Al(hfac)(CH3) adsorbed on Rh(100), hfac: hexafluoroacetylacetonate by rev-vdW-DF2 (remark: this method missed its lab check) -> formation energy relative to Al(s), CH4(g), H2O(g), HF(g) and H2(g) 5.50 eV
CH2OH adsorbed on Ru(0001) precovered with 2.9 CH2CHCH2 per nm², 1.02 nm² cell by rev-vdW-DF2 (remark: this method missed its lab check on clean surfaces) -> ΔE_form with CH4, H2O and H2 gases as the energy reference 0.94 eV, ΔΔE_ads vs. clean surface (positive = weaker binding) 0.16 eV
substitutional F on the O site in amorphous Ga-Zn-O (Ga:Zn = 1:2), parent site O, CN = 3: Ga 1.77 Å, Zn 1.90 Å, Zn 1.96 Å, Fermi level: CBM, references: ½F2, ½O2 by DFT-r2SCAN (remark: a learned potential made the glass; not checked against measurements; one site in one model) -> formation energy of the defect in the +1 charge state -0.77 eV
Ga vacancy near the interface of SiO2 on the polar faces of Al0.25Ga0.75N, 5.8 Å into the Al0.25Ga0.75N from interface 1, the metal face, (0001), of Al0.25Ga0.75N against SiO2, at a site bonded to 4 N, Fermi level at the VBM of Al0.25Ga0.75N, against α-Ga by DFT-HSE06 (remark: one site in one model; the defect moves or rebonds away from this site; not converged with the cell's size; a hybrid's energy for a metal is a doubtful reference; not checked against measurements) -> formation energy, charge state +2 5.54 eV
atomic H coadsorbed with a pre-existing Br adlayer (6.5 atoms nm⁻²) on Si-terminated NbSi2(10-12), simulation cell of 1.53 nm² in the surface plane by optB88-vdW//rev-vdW-DF2 (remark: the same calculation in rev-vdW-DF2 missed its lab check on clean surfaces; the surface itself rearranges) -> formation energy relative to H2(g) -0.14 eV, ΔΔE_ads vs. clean surface (positive = weaker binding) 0.29 eV
Al(N(CH3)2)(iPr-amd) adsorbed on Al-terminated Ni2Al3(10-11), iPr-amd: N,N'-diisopropylacetamidinate by optB88-vdW//rev-vdW-DF2 (remark: the same calculation in rev-vdW-DF2 missed its lab check) -> E_form using solid Al and CH4, NH3 and H2 gases as references 4.69 eV
Ti(CH2)(CH3) on (131)-oriented C54 TiSi2 with a mixed Si/Ti terminating layer (crystal axes chosen so that a < b < c) by rev-vdW-DF2 (remark: this method missed its lab check) -> ΔEf (vs. Ti(s), CH4(g), H2(g)) 0.02 eV
H_i near the Al2O3/InP(001) interface with In termination, 0.5 Å into the amorphous Al2O3 from interface 2, the lower cation-terminated (001) face of InP against Al2O3, bonded to 1 O at charge +1, Fermi level at the VBM of InP, against H2 molecules by DFT-HSE06 (remark: one site in one model; includes a wider rearrangement of the stack; not checked against measurements) -> formation energy, charge state +1 -1.89 eV
N on O's site in amorphous InGaZnO4 (cooled at 270 K/ps), at an O site originally bonded to Ga at 1.87 Å, Ga at 1.92 Å, In at 2.18 Å, Zn at 2.22 Å, Fermi level at the conduction band minimum, against ½N2 and ½O2 by HISS (remark: a learned potential made the glass; not checked against measurements, and a related check on crystals missed; a single hole may be bound too weakly; one site in one model; may include the glass's own relaxation; includes a lasting rearrangement of the glass) -> formation energy of the defect in the 0 charge state 4.41 eV
Mo at the Al site near the interface of a-Al2O3 on ML MoS2, 2.3 Å into the amorphous Al2O3 from interface 1, at a site bonded to 4 O, Fermi level at the VBM of monolayer MoS2, against bcc Mo and fcc Al by r2SCAN+rVV10 (remark: one site in one model; includes a wider rearrangement of the stack; not converged with the cell's size; not checked against measurements) -> formation energy, charge state +3 2.31 eV, formation energy, charge state +2 2.70 eV
COOH on CH2CHCH2-precovered Ir(211) (1.8 CH2CHCH2/nm²), simulation cell of 1.09 nm² in the surface plane by rev-vdW-DF2 (remark: this method missed its lab check on clean surfaces) -> ΔE_form with H2O, CH4 and H2 gases as the energy reference 0.70 eV, ΔΔE_ads vs. clean surface (positive = weaker binding) 0.09 eV
V_O filled by one H in amorphous In-La-O, In:La = 5:1, site average, EF at the conduction-band edge, referenced to ½O2 and ½H2 by DD-PBE0 (remark: a learned potential made the glass; not checked against measurements; some of its traps are shallow in r2SCAN, and may ionise in a larger cell) -> formation energy of the defect in the -1 charge state 4.24 eV
adsorption system BOC(CH3)(CHC(CH3)(O)) on molybdenum (111) by rev-vdW-DF2 (remark: this method missed its lab check) -> formation energy ΔEf with respect to gaseous BH3, H2O, CH4 and H2 1.19 eV
Al(CH3CH(CH2)CH3)(acac) adsorbed on Al/Cu-terminated η2-CuAl(001) (axes b < c < a), acac: acetylacetonate by RPBE//rev-vdW-DF2 (remark: the same calculation in rev-vdW-DF2 missed its lab check) -> E_form using solid Al and CH4, H2O and H2 gases as references 7.19 eV
interstitial H near the amorphous SiO2/β-Ga2O3(010) interface, 0.6 Å into the amorphous SiO2 from interface 2, bonded to 1 O at charge +1, bonded to 1 Ga at charge -1, Fermi level at the VBM of β-Ga2O3, against H2 molecules by DFT-HSE06 (remark: one site in one model; not checked against measurements) -> formation energy, charge state +1 -4.35 eV, formation energy, charge state 0 1.94 eV, formation energy, charge state -1 3.69 eV
adsorbed Ni(CO)3 on NiAl(110) (mixed Al/Ni termination, Al precoverage 12.8 nm⁻²), simulation cell of 0.94 nm² in the surface plane by rev-vdW-DF2 (remark: this method missed its lab check on clean surfaces; the surface itself rearranges) -> E_form using solid Ni and CH4, H2O and H2 gases as references 5.03 eV, ΔΔE_ads vs. clean surface (positive = weaker binding) 0.49 eV
F at an interstitial site in amorphous In-Ga oxide (In:Ga = 1:1 at. ratio), mean over 4 sites with 3 In around the defect's anion, Fermi level at the conduction band minimum, against ½F2 by DFT-HSE06 (remark: a learned potential made the glass; not checked against measurements) -> formation energy of the defect in the -1 charge state -2.88 eV
N_O near the Al2O3/Al0.25Ga0.75N(0001) interface, 1.0 Å into the amorphous Al2O3 from interface 1, the Ga face, (0001), of Al0.25Ga0.75N against Al2O3, at a site bonded to 2 Al + 1 Ga, Fermi level at the VBM of Al0.25Ga0.75N, against N2 molecules and O2 molecules by DFT-r2SCAN (remark: one site in one model; not converged with the cell's size; not checked against measurements) -> formation energy, charge state +1 4.58 eV
an O vacancy in amorphous Sn-Zn oxide (Sn:Zn = 1:1), mean over 3 sites with 1 Sn + 3 Zn around the O site, Fermi level at the conduction band minimum, against ½O2 by DFT-HSE06 (remark: a learned potential made the glass; not checked against measurements; some of its traps are shallow in r2SCAN, and may ionise in a larger cell) -> formation energy of the defect in the 0 charge state 2.79 eV
Al/Ru-terminated RuAl(110) with adsorbed CH2C(CH)CH2 by r2SCAN+rVV10//rev-vdW-DF2 (remark: the same calculation in rev-vdW-DF2 missed its lab check; the slab's lower magnetic state isn't used) -> ΔEf [CH4(g)/H2(g) reference] 3.64 eV
C atom in an interstitial position near the boundary between nitrided SiO2 and 4H-SiC polar faces, 0.6 Å into the amorphous SiO2 from interface 2, the C face, (000-1), of 4H-SiC against nitrided SiO2, bonded to 1 N + 1 O + 1 Si at charge +2, bonded to 1 N + 1 O + 2 Si at charge -2, Fermi level at the VBM of 4H-SiC, against graphite by DFT-r2SCAN (remark: one site in one model; includes a wider rearrangement of the stack; not checked against measurements) -> formation energy, charge state 0 2.58 eV, formation energy, charge state -1 5.05 eV, formation energy, charge state -2 8.16 eV
Al(CH3CH(CH2)CH3)Cp adsorbed on Al-terminated D023-ZrAl3(110) by RPBE//rev-vdW-DF2 (remark: the same calculation in rev-vdW-DF2 missed its lab check; some starts fell apart, so it may be short-lived) -> ΔEf (vs. Al(s), CH4(g), H2(g)) 9.53 eV
hydrogen interstitial near the heterointerface of an amorphous La2O3 film on amorphous SiO2, depth 4.0 Å in a-La2O3 from interface 1, q = +1: 1 La and 1 O neighbours, q = -1: 3 La neighbours, EF = E_VBM(a-La2O3), referenced to gas-phase H2 by HISS (remark: one site in one model; the H stays a proton, with its electrons on the stack's own atoms; a charge may be bound only by the small cell; not checked against measurements) -> formation energy, charge state 0 0.71 eV
interstitial O atom near the interface of Al2SiO5 with GaN(0001), 1.3 Å into the amorphous Al2SiO5 from interface 2, the N face, (000-1), of GaN against Al2SiO5, bonded to 2 Al + 1 Si at charge +2, bonded to 3 Al at charge -2, Fermi level at the VBM of GaN, against O2 molecules by DFT-HSE06 (remark: one site in one model; the defect moves or rebonds away from this site; not checked against measurements) -> formation energy, charge state +2 0.21 eV, formation energy, charge state +1 -0.37 eV, formation energy, charge state 0 -0.20 eV
interstitial H near the amorphous Al2O3/β-Ga2O3(-201) interface, 4.2 Å into the amorphous Al2O3 from interface 2, bonded to 1 O at charge +1, bonded to 2 Al at charge -1, Fermi level at the VBM of β-Ga2O3, against H2 molecules by HISS (remark: one site in one model; its depth differs with its charge; not checked against measurements) -> formation energy, charge state -1 6.63 eV
interstitial H near the interface of Al2O3 on In0.5Ga0.5As(110), 0.3 Å into the amorphous Al2O3 from interface 2, the lower (110) face of In0.5Ga0.5As against Al2O3, bonded to 1 As at charge +1, bonded to 1 As at charge -1, Fermi level at the VBM of In0.5Ga0.5As, against H2 molecules by DFT-HSE06 (remark: one site in one model; not checked against measurements) -> formation energy, charge state +1 -0.45 eV, formation energy, charge state 0 0.19 eV
Sc(Me-amd)Cp adsorbed on Sc/Si-terminated ScSi(010) (axes c < a < b), Me-amd: N,N'-dimethylacetamidinate by RPBE//rev-vdW-DF2 (remark: the same calculation in rev-vdW-DF2 missed its lab check) -> E_form using solid Sc and CH4, NH3 and H2 gases as references 8.68 eV
Hf(N(CH3)2)(NH2)Cp adsorbed on Hf/N-terminated HfN(100) by optB88-vdW//rev-vdW-DF2 (remark: the same calculation in rev-vdW-DF2 missed its lab check) -> E_form using solid Hf and CH4, NH3 and H2 gases as references 2.62 eV
PH(ads) on the mixed Mo–Si termination of tetragonal MoSi2(110) by optB88-vdW//rev-vdW-DF2 (remark: the same calculation in rev-vdW-DF2 missed its lab check) -> ΔEf [PH3(g)/H2(g) reference] -1.15 eV
O vacancy near the interface of HfO2/SiO2 on the Si(110) substrate, 1.2 Å into the amorphous SiO2 from interface 1, the upper (110) face of Si against SiO2, at a site bonded to 2 Si, Fermi level at the VBM of Si, against O2 molecules by DFT-HSE06 (remark: one site in one model; not checked against measurements) -> formation energy, charge state +2 5.91 eV, formation energy, charge state -1 6.66 eV
SiH2CH3 on PtSi(011) (axes b < a < c), Si termination, precovered with 15.8 Si per nm², simulation cell of 1.58 nm² in the surface plane by r2SCAN+rVV10//rev-vdW-DF2 (remark: the same calculation in rev-vdW-DF2 missed its lab check on clean surfaces; the surface itself rearranges; the layer rearranges into a lower form than its reference; the search may have missed a lower arrangement of the layer) -> ΔE_form with CH4, SiH4 and H2 gases as the energy reference -0.67 eV, ΔΔE_ads vs. clean surface (positive = weaker binding) 0.25 eV
TaCp(CO)3 adsorbed on N-terminated ε-TaN(10-11) by r2SCAN+rVV10//rev-vdW-DF2 (remark: the same calculation in rev-vdW-DF2 missed its lab check; some starts fell apart, so it may be short-lived) -> E_form using solid Ta and CH4, H2O and H2 gases as references 6.94 eV